Computed values

| formula | case | theory | remark | Ir 4f7/2 binding energy (referenced to the Fermi level, calibrated to one measured line) [eV] | Ir 4f7/2 binding energy shift relative to the substrate peak [eV] |
|---|---|---|---|---|---|
| p(2×2)-O/Ir(111) (0.25 ML, fcc hollow) | surface Ir atom (bonded to 9 Ir, and to F of the adsorbate; 1.2 Å below the adsorbate-free surface's top heavy atom; one of 2 alike) beside reacted SF4 (split into F2OS (with O from the slab, on Ir) and 2 × F (on Ir)), coverage 0.98 × 10¹⁴ cm⁻² | RPBE ΔSCF on r2SCAN+rVV10 geometries | its lab check passed, but had no case like this; other products may be lower | 60.83 | 0.02 |